PBEsol on HSE06 geometries gives the (Ga_Zn + N_O) complex in monoclinic InGaZnO₄ (P2/m) (Ga and Zn ordered in rows, charge +1, spin 1/2, on the O site with 2 Ga and 2 Zn at a mean 2.03 Å, about Cs symmetry, nucleus: Ga with 3 O at 1.86 to 1.91 Å and 1 N at 1.93 Å, part of the defect, 1.93 Å from the atom with the most spin) (remark: the isotropic part lacks core polarization) an A_iso(⁶⁹Ga) of -110 MHz and a ⁶⁹Ga anisotropic hyperfine parameter b (A∥ = a + 2b) of 1.55 MHz.
PBEsol ΔSCF on r2SCAN+rVV10 geometries gives a Br atom (bonded to B, and to Cu of the surface; one of 3 alike) of intact adsorbed BBr3 on bare Cu(111) (coverage 1.14 per nm²) (remark: not checked against measurements; at best metastable, as a reacted form is lower) a Br 3d5/2 core-electron binding energy shift (ΔCEBE) relative to Br bound to B in an isolated BBr₃ molecule once the adsorbate-free substrate's work function is added of -2.41 eV.